Computed values

We ran PET-OMAD-S (machine-learned potential) on yttrium orthoaluminate (YAlO3) (R-3, rhombohedral) (+1.5% biaxial strain parallel to (0001), zero out-of-plane strain) and found that its strain energy E_s is 7.157 meV/atom and its mean in-plane stress (negative in compression) is 6.577 GPa.
When NbTiGe2Si2 (C2, monoclinic) (+1.6% biaxial strain parallel to (100), zero out-of-plane strain) is calculated with PET-MAD-S 1.6 (machine-learned potential), the strain energy E_s is 8.256 meV/atom and the mean in-plane stress (negative in compression) is 5.296 GPa.
We ran GFN1-xTB (tight binding) on AlGa2InP4 (Cm, monoclinic) (biaxially strained by -1% in the (010) plane) and found that its strain energy E_s is 1.974 meV/atom and its mean in-plane stress (negative in compression) is -1.400 GPa.
We ran r2SCAN on yttrium tantalate (YTaO4) (I-4m2, tetragonal) (biaxially strained by +2.4% in the (001) plane) and found that its strain energy E_s is 14.79 meV/atom and its mean in-plane stress (negative in compression) is 6.747 GPa.
When In7P5As2 (R3m) (+2.4% uniaxial strain along [0001]) is calculated with PBEsol, the strain energy E_s is 4.653 meV/atom and the uniaxial stress (tension positive) is 2.410 GPa.
We ran MACE-MPA-0 (machine-learned potential) on MnAl2Te4 (Fmm2) (-1.6% biaxial strain in the (001) plane) and found that its strain energy E_s is 3.087 meV/atom and its mean in-plane stress (negative in compression) is -0.980 GPa.
We ran PBE on tetragonal strontium carbide (under uniaxial strain of +2% in the [001] direction) and found that its strain energy E_s is 3.118 meV/atom and its uniaxial stress (tension positive) is 2.976 GPa.
We ran MACE-MPA-0+D3(BJ) (machine-learned potential) on rutile TiO2 (P42/mnm) (+1.5% biaxial strain in the (001) plane, other dimensions held) and found that its strain energy E_s is 6.208 meV/atom and its mean in-plane stress (negative in compression) is 6.077 GPa.
We ran PET-OMat-S+D3(BJ) (machine-learned potential) on gamma-indium monoselenide (R3m, rhombohedral) (+3% [0001] uniaxial strain, lateral dimensions fixed) and found that its strain energy E_s is 2.258 meV/atom and its uniaxial stress (tension positive) is 0.757 GPa.
When Sn2Si3CGe4 (R3m) (+3% biaxial strain in the (0001) plane, other dimensions held) is calculated with PET-OMAD-S (machine-learned potential), the strain energy E_s is 19.69 meV/atom and the mean in-plane stress (negative in compression) is 4.587 GPa.
When IrMn3 (P63/mmc, hexagonal) (under uniaxial strain of +4.5% in the [1-100] direction) is calculated with SevenNet-0 (machine-learned potential), the strain energy E_s is 6.013 meV/atom and the uniaxial stress (tension positive) is 6.103 GPa.
When GaMnGe (P4/nmm, tetragonal) (biaxially strained by +1% in the (100) plane) is calculated with PET-OMat-S (machine-learned potential), the strain energy E_s is 1.353 meV/atom and the mean in-plane stress (negative in compression) is 1.433 GPa.
We ran SevenNet-0 (machine-learned potential) on β-GaCo (+3% biaxial strain parallel to (110), zero out-of-plane strain) and found that its strain energy E_s is 24.49 meV/atom and its mean in-plane stress (negative in compression) is 9.780 GPa.
We ran PET-OMat-S (machine-learned potential) on Sn2Cu3Au3 (P-6m2, hexagonal) (biaxially strained by +1% in the (0001) plane) and found that its strain energy E_s is 0.633 meV/atom and its mean in-plane stress (negative in compression) is 0.561 GPa.
We ran PET-OMat-S (machine-learned potential) on CuNa2F4 (P21/c, monoclinic) (biaxially strained by +1.5% in the (100) plane) and found that its strain energy E_s is 1.425 meV/atom and its mean in-plane stress (negative in compression) is 1.169 GPa.
We ran PET-OMat-S (machine-learned potential) on Ca6N2SbAs (Fm-3m, cubic) (biaxially strained by +1.2% in the (110) plane) and found that its strain energy E_s is 2.800 meV/atom and its mean in-plane stress (negative in compression) is 1.631 GPa.
When monoclinic LiYO2 (P21/c) (-1.2% uniaxial strain along [010]) is calculated with PET-OMAD-S (machine-learned potential), the strain energy E_s is 0.729 meV/atom and the uniaxial stress (tension positive) is -1.530 GPa.
When distorted antiperovskite Ca3NAs (biaxially strained by +0.5% in the (010) plane) is calculated with PBEsol, the strain energy E_s is 0.428 meV/atom and the mean in-plane stress (negative in compression) is 0.700 GPa.
When SnZrSrBaO6 (F-43m, cubic) (biaxially strained by +2.4% in the (001) plane) is calculated with PBEsol, the strain energy E_s is 15.87 meV/atom and the mean in-plane stress (negative in compression) is 7.321 GPa.
When Ga3P2Sb (I-4m2, tetragonal) (biaxially strained by -4.5% in the (110) plane) is calculated with PBEsol, the strain energy E_s is 37.36 meV/atom and the mean in-plane stress (negative in compression) is -6.125 GPa.
We ran r²SCAN+D3(BJ) on vacancy-ordered double perovskite cesium hexachlorostannate (Fm-3m, cubic) (under uniaxial strain of +0.8% in the [001] direction) and found that its strain energy E_s is 0.040 meV/atom and its uniaxial stress (tension positive) is 0.123 GPa.
When Sn4Au3InCu4 (P4mm, tetragonal) (biaxially strained by -0.8% in the (001) plane) is calculated with PET-OMAD-S (machine-learned potential), the strain energy E_s is 0.809 meV/atom and the mean in-plane stress (negative in compression) is -0.885 GPa.
We ran PBE+D3(BJ) on AlBN2 (Imm2) (+0.8% uniaxial strain along [010]) and found that its strain energy E_s is 0.065 meV/atom and its uniaxial stress (tension positive) is 0.281 GPa.
We ran PBEsol on GeSi3 (P-4m2) (+2% biaxial strain in the (100) plane) and found that its strain energy E_s is 9.740 meV/atom and its mean in-plane stress (negative in compression) is 3.710 GPa.